Calculated properties

Task: estimate the r²SCAN+DMFT at 600 K with a fixed double counting result for Ti24CrAl7 (P-6m2) (double counting: fixed, bands: r2scan, kelvin: 600).
Answer: magnetic ions' share of the states at the poorer edge of the gap by DMFT, taken as 0 if there is no gap or a wide band sets it 0.00 %

Task: estimate the r²SCAN+DMFT at 600 K result for TaMo2O6 (P42nm).
Answer: magnetic ions' share of the states at the poorer edge of the gap by DMFT, taken as 0 if there is no gap or a wide band sets it 62 %